Calculated properties

5-coordinate surface site on α-AlF3(01-12), ligand transfer F* + GaCl3 → Cl* + GaFCl2, which hands Cl to a top Al atom (originally bonded to 5 F), lateral cell area of 1.92 nm²; ωB97M-V//r²SCAN+rVV10 (remark: not checked against measurements); ΔE_min of the bound states found relative to the separated reactants: -1.99 eV
F-terminated β-Ga2O3(010) (11.6 F/nm²), ligand transfer F* + GeCl4 → Cl* + GeFCl3, which hands Cl to a top Ga atom (originally bonded to 3 F and 2 O), lateral cell area of 1.37 nm²; RPBE//r²SCAN+rVV10 (remark: not checked against measurements; the surface is metastable, as it has a lower form); ΔE_min of the bound states found relative to the separated reactants: 0.27 eV
β-ZrF4 (-111) facet, ligand transfer F* + Ga(CH3)3 → CH3* + GaF(CH3)2, which hands CH3 to a top Zr atom (originally bonded to 6 F), lateral cell area of 1.80 nm²; r²SCAN+rVV10 (remark: not checked against measurements); ΔE_min of the bound states found relative to the separated reactants: -0.89 eV; energy change from the most tightly bound state found to the separated products: 1.99 eV
(-111)-oriented HfF4 surface, ligand transfer F* + Hhfac → hfac* + HF, which hands hfac to a top Hf atom (originally bonded to 6 F), lateral cell area of 1.78 nm²; r²SCAN+rVV10 (remark: not checked against measurements); ΔE_min of the bound states found relative to the separated reactants: -1.64 eV; energy change from the most tightly bound state found to the separated products: 1.00 eV